DFT results

[r²SCAN+rVV10 with HSE06 band edges] Cs2HgO2 (001) on a cubic SrZrO3 (100) substrate: valence offset (film less substrate) = -1.13 eV, conduction offset (film less substrate) = -2.57 eV
[r²SCAN+rVV10 with HSE06 band edges] LiCl (100) on a Si2CN4 (100) substrate: valence offset (film less substrate) = -1.32 eV, conduction offset (film less substrate) = 0.808 eV
[r²SCAN+rVV10 with HSE06 band edges] Pnma CaTiO3(100) on Fd-3m Ca2Nb2O7(110): valence offset (film less substrate) = -1.09 eV, conduction offset (film less substrate) = -0.0925 eV
[r²SCAN+rVV10 with HSE06 band edges] SrTiO3 (110) on a RbTbS2 (0001) substrate (remark: 4f levels left out): valence offset (film less substrate) = -2.88 eV, conduction offset (film less substrate) = -2.67 eV
[r²SCAN+rVV10 with HSE06 band edges] CaMg2N2 (0001) on a CuBSe2 (110) substrate: valence offset (film less substrate) = 1.03 eV, conduction offset (film less substrate) = 1.99 eV
[r²SCAN+rVV10 with HSE06 band edges] R32 Ga7Te10(01-12) on I4/mmm CsAuCl3(112): valence offset (film less substrate) = -0.00277 eV, conduction offset (film less substrate) = 0.645 eV
[r²SCAN+rVV10 with HSE06 band edges] Fm-3m CrN(100) on I-42d CdGeAs2(100): valence offset (film less substrate) = -0.805 eV, conduction offset (film less substrate) = 0.359 eV
[r²SCAN+rVV10 with HSE06 band edges] K2PdCl4 (111) on a Cu3AsS4 (110) substrate: valence offset (film less substrate) = -1.94 eV, conduction offset (film less substrate) = 0.137 eV